Crystal	Case	Theory	Remark	Result
clean Ru(0001)	Cl atom (bonded to 3 Ru of the surface; one of 3 alike) of reacted Si2Cl6 (split into ClSi (on Ru), 3 × Cl (on Ru) and Cl2Si (on Ru)), adsorbed at a surface density of 0.99 × 10¹⁴ per cm²	PBEsol ΔSCF on r²SCAN+rVV10 geometries	its lab check passed, but had no case like this; other products may be lower	core-level Cl 2p3/2 binding energy (from the Fermi level, calibrated to one measured line) 199.02 eV
amorphous SiO2 surface at a coverage of 4.1 OH per nm²	Cl atom (in Cl2Si; bonded to Si; one of 2 alike) of reacted SiCl2 (inserted into a surface Si-O bond), adsorbed at a surface density of 0.69 × 10¹⁴ per cm²	PBEsol ΔSCF on r²SCAN+rVV10 geometries	its lab check passed, but had no case like this; one small patch, and a learned potential made the glass; the surface is metastable, as it has a lower form; other products may be lower	core-level Cl 2p3/2 binding energy (from the vacuum level of the adsorbate-free surface, calibrated to one measured line) 205.47 eV